DFT results

crystal & space group & case & method & remark & result \\
\hline
amorphous indium-gallium oxide (1:2 In:Ga) & - & Ga atom (bonded to 5 O; 3.35 Å from the defect) at an O vacancy (charge +2; the missing O was bonded to 1 In and 2 Ga; nearest metals Ga at 2.1 Å, Ga at 2.2 Å, In at 2.9 Å, In at 3.3 Å and Ga at 3.4 Å) & HSE06 on r2SCAN geometries & such values missed their lab check; a learned potential made the glass & ⁷¹Ga quadrupolar coupling constant C_Q -30.1 MHz \\
Fd-3m Ge with [Cd_Ge] = 1.4×10²¹ cm⁻³ (3.12% of lattice sites) & - & periodic array of neutral dopants, at the undoped r2SCAN lattice, site symmetry -43m & DFT (r2SCAN) & not checked against measurements & average first-shell distance around cadmium 2.554 Å; shift of Cd away from its nominal lattice site 0.00 Å; mean NN distance d_NN of the replaced atom (undoped host) 2.458 Å \\
ordered AlSb0.75As0.25 & P-43m, No. 215 & Rh(Al), an ordered alloy, with the pure elements as reservoirs & hybrid DFT (HSE06) & a hybrid suits this metal reservoir poorly; not checked against measurements & energy of formation for net charge -1 with the electron chemical potential at the VBM 2.33 eV; energy of formation for net charge -2 with the electron chemical potential at the VBM 3.69 eV \\
transition state for conversion of SiHCl2OH and H2O into SiCl2(OH)2 and H2 by homogeneous vapor-phase protonolysis & - & singlet path & ωB97X-D3(BJ) & - & breaking Si–H bond length 1.67 Å; Mayer bond order for the Si-H bond being cleaved 0.59; breaking H–O bond length 1.14 Å; Mayer bond order for the H-O bond being cleaved 0.49; r_Si–O (forming bond) 1.81 Å; BO_Mayer(Si–O) of the forming bond 0.79 \\
SH/H-terminated Ge(100)-(2×1) (one of each per dimer, all SH on the same side of the dimer row) & - & band of the Ge-H stretch of GeH bonded to three Ge (4 modes per cell) at the reacting site before the step S-H* + HfCl4 → S-HfCl3* + HCl, 1.3 nm² cell & rev-vdW-DF2 & - & mean bond distance of the stretching bonds 1.554 Å \\
clean silicon (111)-2×2 surface with adatoms & - & reaction SnCl4(g) → SnCl3* + Cl* (dissociative adsorption; SnCl3 goes to the Si rest atom and Cl to the Si adatom) at an adatom and the nearest rest atom (bare Si and bare Si), 1.54 nm² cell & RPBE//r2SCAN+rVV10 & not checked against measurements & adsorption energy E_ads of the reactant (negative = exothermic) -0.38 eV; relative energy of the product (non-interacting reactants taken as zero) -2.04 eV \\
attack of HF2⁻ on Si(OH)3-OGa(OH)2(H2O) (a cluster representing gallium silicate) that breaks the Si–O bond in water & - & 3 further explicit waters, etchant at 1 mol/L, a second alternative to the lowest path found, associative path & PBE0-D3(BJ)/SMD//B3LYP-D4 & this method missed its lab check; the metal has fewer neighbors than in many solids, so may react far more easily than its film; the metal may hold too few waters; forms with a further bridge, which can be much lower, were left out & Gibbs energy of activation at 25 °C taken as the largest increase from the reactants or any preceding minimum 56.8 kJ/mol \\
an N vacancy with added O near the interface of Si2N2O on Si(001) & - & 0.2 Å into the Si from interface 1 & HISS & one site in one model; shallow levels aren't counted & q(E_F = E_VBM), Si 1 e; stable charge state at the Si CBM 0.00 e \\